Task: estimate the r2SCAN result for Ir2Zr2Ca in No. 139 (-1.5% biaxial strain parallel to (001)).
Answer: lowest optical phonon at the zone centre (negative if imaginary) 99.63 cm⁻¹

Task: estimate the HSE06 result for InLaF6 in No. 225.
Answer: lowest optical phonon at the zone centre (negative if imaginary) 26.73 cm⁻¹

Q: What does HSE06 give for fergusonite lutetium niobate (-1% biaxial strain parallel to (001))?
A: The lowest optical phonon at the zone centre (negative if imaginary) is 114.7 cm⁻¹.

Task: estimate the LDA result for B1 titanium monocarbide (+2% [111] uniaxial strain, lateral dimensions fixed).
Answer: lowest optical phonon at the zone centre (negative if imaginary) 526.9 cm⁻¹

Q: What does r2SCAN give for CoPtF6 in R-3 (-0.8% biaxial strain in the (10-10) plane)?
A: The lowest optical phonon at the zone centre (negative if imaginary) is 152.2 cm⁻¹.

Q: What does PBEsol give for TiNbMo6 in P4/mmm?
A: The lowest optical phonon at the zone centre (negative if imaginary) is 148.8 cm⁻¹, the resistivity from phonons at 300 K (in the basal plane) is 6.002 μΩ cm, the resistivity from phonons at 300 K (along c) is 5.939 μΩ cm, the electron-phonon coupling constant λ is 0.308 and the electrons' mean free path at 300 K is 12.88 nm.

Q: What does MACE-MPA-0 (machine-learned potential) give for OsLuH6 in No. 166?
A: The lowest optical phonon at the zone centre (negative if imaginary) is -606.6 cm⁻¹.

Task: estimate the PET-OMAD-S (machine-learned potential) result for GaCuLu in No. 194.
Answer: lowest optical phonon at the zone centre (negative if imaginary) -51.48 cm⁻¹

Task: estimate the r2SCAN result for Pb3HgSe3Te in No. 160 (at p = 8 GPa).
Answer: lowest optical phonon at the zone centre (negative if imaginary) 26.02 cm⁻¹

Q: What does PBEsol give for Cs2SICl3Br2 in No. 42?
A: The lowest optical phonon at the zone centre (negative if imaginary) is 25.72 cm⁻¹, the mean electronic relative permittivity is 4.547 and the long-wavelength refractive index (mean over directions) is 2.132.

Q: What does r2SCAN give for HgPd2Pt2 in No. 71?
A: The lowest optical phonon at the zone centre (negative if imaginary) is 61.43 cm⁻¹.

Q: What does r2SCAN give for ThNa2P2 in No. 164?
A: The lowest optical phonon at the zone centre (negative if imaginary) is 119.5 cm⁻¹, the mean electronic relative permittivity is 8.100 and the long-wavelength refractive index (mean over directions) is 2.846.